Simulation summary

[PBEsol] (001)-oriented In2La2Pd surface [No. 12], film thickness 11.3 Å: calculated band gap = 0.00 eV
[r2SCAN+SOC] MgLaCu2 [P63/mmc], (10-10) surface, 4.0 Å film: calculated band gap = 0.00 eV